Computed values

Calculations on CHNH2(a) → NH2(a) + CH(a) on the (110) face of CsCl-prototype RuSi terminated by both Ru and Si with rev-vdW-DF2 (remark: this method missed its lab check) yield an intrinsic activation energy of the surface step, from the adsorbed reactant of 1.35 eV.
With ωB97M-V//ωB97X-D3(BJ), we obtain for the gas-phase dissociation SnCl3(StBu)⁻ → SnCl3⁻ + StBu (remark: not checked against measurements) a fragmentation energy at 0 K of 0.79 eV.